Calculated properties

At the LDA level, Zn0.67Mg0.33O, layered hexagonal, buckling suppressed by constraint, Sn dopant on 4.17% and compensating V_cation on 4.17% of cation sites (fully relaxed Zn28Mg16Sn2O48 supercell, one special quasi-random structure) (remark: not checked against measurements) shows an energy relative to the wurtzite phase of 15.4 meV per formula unit.
At the rev-vdW-DF2//r²SCAN+rVV10 level, the etch step (*Si)2(*SiCl)SnCl + Cl(g) → (*Si)2SnCl2 + *SiCl• (Cl• breaking the Sn-Si dimer bond, from the Sn side; Sn in place of the reacting Si atom) on Si(100)-(2×1), with one Cl on each dimer atom (1.18 nm² cell) (remark: not checked against measurements; without the halogen atom's spin-orbit coupling) shows an adsorption energy before reaction (negative if bound) of -0.48 eV.
At the r²SCAN with HSE06 band edges level, Y on the Hf site (Y(Hf)) in t-hafnium(IV) oxide (remark: less sure for a partly filled d or f shell; the host's gap may be too narrow; the carriers probably lie mostly on the host's atoms; set by a bond between the host's own atoms, which hardly bind the guest; this method missed its lab check) shows a transition level above valence band (+1/-1) of 1.33 eV and a transition level below conduction band (+1/-1) of 5.03 eV.
According to LAK on r²SCAN geometries, Nb-doped MgZnO2 (Pmc2₁), 12.5% Nb_Mg, 2.6×10²¹ cm⁻³ (ordered alloy, neutral dopants in a periodic supercell, undoped r2SCAN lattice parameters, without SOC) (remark: the same calculation in HSE06 missed its lab check) has a Fermi level above the valence band edge of 4.432 eV, a rise of the absorption edge of 1.594 eV, an optical effective mass of the electrons of 0.615 m_e and a unscreened plasma energy of 2.44 eV.
According to RPBE ΔSCF on r²SCAN+rVV10 geometries, an N atom (in C4H12NSi; bonded to 2 C and Si) of the adsorbed product of the step N-H* + SiH2(NEt2)2 → N-SiH2(NEt2)* + HNEt2 on TiN(111) slab capped by a complete layer of NH in place of the next N plane (surface coverage 1.08 nm⁻²) (remark: not checked against measurements; an idealized termination; the product may have lower forms; the hole is probably overscreened in this small cell) has a core-level N 1s binding-energy shift (relative to N bonded to 2 C and Si in gaseous SiH2(NEt2)2, after adding the adsorbate-free surface's work function) of -1.82 eV.
At the DD-r²SCAN level, Mg on the Ga site adjacent to a Ga vacancy (Mg(Ga)–V(Ga)) in alpha-gallium mononitride (total magnetic moment 1 μB for q = +1 and 0 μB for q = 0) (remark: such values missed their lab check) shows a vertical emission energy if radiative (electron capture at charge +1) of 1.63 eV, a vertical photoionization energy (electron release from charge 0) of 2.95 eV, a vertical emission energy if radiative (hole capture at charge 0) of 0.75 eV and a vertical photoionization energy (hole release from charge +1) of 2.06 eV.
At the binary-encounter-Bethe (BEB) theory on Hartree-Fock orbitals with an ωB97M-V threshold level, gaseous Si(NMe2)(OH) (name: (dimethylamido)(hydroxo)silicon) (remark: this method missed its lab check) shows a peak total electron-impact ionization cross section of 12.4 Å².
At the r²SCAN level, NbOI2-structured monolayer ZrOI2 (optimized from a polar starting geometry) (remark: not checked against measurements; it has no polar well) shows a lattice constant along the metal-oxygen chain axis of 3.987 Å, a lattice constant along the halogen-bridged axis of 8.321 Å, a thickness between its outer atomic planes of 4.18 Å and a metal dimerization (long minus short metal-metal distance across the halogen bridges) of 0.001 Å.
At the rev-vdW-DF2 level, Ir(hfac)(CO)2 adsorbed on Ir(111) precovered with 23.0 B per nm² (1.61 nm² cell, hfac: hexafluoroacetylacetonate) (remark: the surface itself rearranges; the layer rearranges into a higher form than its reference, and a lower one may exist; the layer has a lower arrangement that the search missed; the search may have missed a lower arrangement of the layer) shows a net Bader charge on the adsorbate of -2.42 e, a work function change on adsorption of 0.09 eV and a highest harmonic wavenumber of the adsorbate of 2965 cm-1.
According to HSE06, Pd on the Ga site (Pd(Ga)) in monoclinic gallium sesquioxide (6-fold O-coordinated Ga site, mean distance 2.00 Å, total magnetic moment 1 μB for q = 0 and 2 μB for q = -1) (remark: such values missed their lab check) has a relaxation energy (charge 0, from the geometry of charge -1) of 1.23 eV, a Huang Rhys factor (charge 0, from the geometry of charge -1) of 23, an effective phonon energy (charge 0, along the 0/-1 configuration coordinate) of 48 meV, a relaxation energy (charge -1, from the geometry of charge 0) of 1.31 eV, a Huang Rhys factor (charge -1, from the geometry of charge 0) of 27 and an effective phonon energy (charge -1, along the 0/-1 configuration coordinate) of 43 meV.
At the optB88-vdW//rev-vdW-DF2 level, the reaction SiHCl3* → SiHCl2* + Cl* on Si-terminated C54-TiSi2(111) precovered with 3.7 N(CH3)2 per nm² (1.36 nm² cell) (remark: not checked against measurements; the layer rearranges into a higher form than its reference, and a lower one may exist) shows a reaction energy (each species adsorbed separately) of -0.34 eV.
At the HSE06 on r²SCAN geometries level, an O atom (bonded to 2 In and 1 Ga; 3.20 Å from the defect) at interstitial H (charge -1; as a hydroxyl; nearest metals In at 2.6 Å, In at 2.6 Å, In at 2.8 Å, In at 2.9 Å and In at 3.3 Å) in amorphous In-Ga oxide (In:Ga = 2:1) (remark: such values missed their lab check; a learned potential made the glass; metals trap two of the electrons, and in HSE06 such forms are almost never as stable as charge +1) shows a quadrupole coupling C_Q of ¹⁷O of 6.10 MHz.
According to PBEsol on HSE06 geometries, Al on the Zr site adjacent to Al on the Zr site (Al(Zr)–Al(Zr)) in monoclinic zirconium(IV) oxide (charge -1, spin 1/2, about C1 symmetry, nucleus: O with 1 Al at 1.96 Å and 2 Zr at 2.02 to 2.04 Å, 2.54 Å from the atom with the most spin) (remark: this charge is never the stable one) has an isotropic ¹⁷O hyperfine coupling a of -4.45 MHz, an axial ¹⁷O hyperfine coupling b (A∥ = a + 2b) of -7.91 MHz, a quadrupole coupling eQVzz/h of ¹⁷O of -0.57 MHz and a net spin on the atom (in its Voronoi cell) of 0.049 electrons.
At the RPBE//rev-vdW-DF2 level, the surface reaction CF3CCHC(CF3)O* → CF3CCHC(CF2)O* + F* over θ-CuAl2(101) (Al/Cu termination) (remark: not checked against measurements) shows a reaction energy (each species adsorbed separately) of -0.88 eV.
At the RPBE//rev-vdW-DF2 level, the surface reaction cyclo[CH2CH2CH2CH2CH]* -> cyclo[CH2CH2CH2CHCH]* + H* on the (110) face of tetragonal MoSi2, Mo/Si-terminated (remark: only an estimate, as no saddle converged) shows an activation barrier from the adsorbed reactant of 0.65 eV.
At the ωB97M-V//r²SCAN+rVV10 level, the reaction Al(NMe2)* + F* + HNMe2(g) → Al(NMe2)2* + HF(g) at a top Al atom (originally bonded to 6 F) on α-AlF3(01-12), six-coordinated site (A = 1.92 nm² per surface cell) (remark: not checked against measurements; a state may be metastable) shows a reaction energy of the ligand's uptake of 1.19 eV.